Crystal	Space group	Case	Method	Shortest Li–Se separation, defect charge +1 [Å]
cristobalite-like GeSe2	I-42d	interstitial Li	DD-RSH-CAM	2.55